According to GGA-PBEsol, Al2NaKTe4 (I422, tetragonal) has a lowest zone-center optical phonon frequency (negative if imaginary) of 48.44 1/cm, a relative permittivity ε_r (electronic contribution, averaged over directions) of 7.269 and a zero-frequency electronic refractive index (directional average) of 2.696. At the GGA-PBE level, Ta2ZrN3 (I4/mmm, tetragonal) shows a lowest zone-center optical phonon frequency (negative if imaginary) of 76.80 1/cm. According to PET-OMat-S (machine-learned potential), EuPd2As2 (P4/mmm) has a lowest zone-center optical phonon frequency (negative if imaginary) of 79.82 1/cm. At the r²SCAN level, L12 Ir3Zr (Pm-3m, cubic) shows a lowest zone-center optical phonon frequency (negative if imaginary) of 138.4 1/cm. According to SevenNet-0 (machine-learned potential), Zn2Mg (Fd-3m, cubic) (at the lattice parameters of MgCu2) has a lowest zone-center optical phonon frequency (negative if imaginary) of 80.55 1/cm. According to PBEsol+D3(BJ), a sheet of GaTe has a lowest zone-center optical phonon frequency (negative if imaginary) of 40.77 1/cm. At the PBE+D3(BJ) level, SnZrS4 (P2/m, monoclinic) shows a lowest zone-center optical phonon frequency (negative if imaginary) of 38.33 1/cm. At the GGA-PBE level, wurtzite cadmium(II) telluride (P63mc, hexagonal) shows a lowest zone-center optical phonon frequency (negative if imaginary) of 23.85 1/cm. At the PET-OMat-S (machine-learned potential) level, a sheet of SnSSe shows a lowest zone-center optical phonon frequency (negative if imaginary) of 129.9 1/cm. According to PET-OMat-S (machine-learned potential), Nb4GeC3 (P-43m, cubic) has a lowest zone-center optical phonon frequency (negative if imaginary) of 74.76 1/cm. According to MACE-MPA-0 (machine-learned potential), FePdCo (P-3m1, trigonal) has a lowest zone-center optical phonon frequency (negative if imaginary) of 51.03 1/cm. At the GGA-PBE level, In2GaAlO6 (P-6m2) (+1.6% uniaxial strain along [0001]) shows a lowest zone-center optical phonon frequency (negative if imaginary) of 84.23 1/cm, a relative permittivity ε_r (electronic contribution, averaged over directions) of 4.317 and a zero-frequency electronic refractive index (directional average) of 2.078.